compound & functional & ΔE vs. initial structure [eV] \\
\hline
Si(001) slab with an additional 2 C and 1 O (model 323340) & PBEsol & -2.55 \\